Computed values

crystal	space group	functional	mean free path of electrons at 300 K in r2SCAN [nm]
GaHf4N2	Cmcm	phonons alone in r2SCAN, at 300 K	5.8
Nb3HfC4	C2/m	phonons alone in r2SCAN, at 300 K	3.6
In3Ca4Li	R-3m	phonons alone in r2SCAN, at 300 K	6.0
CuNiSc	Cmcm	phonons alone in r2SCAN, at 300 K	6.3
Sn3Pd5Ba	Cmcm	phonons alone in r2SCAN, at 300 K	5.5
CsCl-type MgNd	-	phonons alone in r2SCAN, at 300 K	2.9
MgCu2Ga3	Immm	phonons alone in r2SCAN, at 300 K	8.2
MgNd5	R32	phonons alone in r2SCAN, at 300 K	1.6